When a (010)-oriented surface of Pt₄Br₇F₉ (P2, No. 3) is calculated with band alignment in G0W0 (on r²SCAN's bands) (remark: from the mean of two unlike faces), the ionization energy (G0W0) is 9.06 eV and the EA (G0W0, most stable surface) is 6.42 eV.
When SrIr₃Ge₃ (I4/mmm, No. 139) is calculated with r2SCAN meta-GGA, the crystallographic density D_x is 10.61 g/cm3, the energy relative to competing phases is 89 meV atom⁻¹, the energy of cohesion is 5.49 eV atom⁻¹ and the density of states at the Fermi energy is 0.26 per eV per atom.
When HfNi₂Cd₃ (Fd3̄m, No. 227) is calculated with r2SCAN meta-GGA, the G-modulus is 34 GPa and the Young's modulus of elasticity is 91 GPa.
We ran r2SCAN meta-GGA on Ba₂Mg₅Ag₅ (Pmmm, No. 47) and found that its formation energy per atom is -0.19 eV atom⁻¹.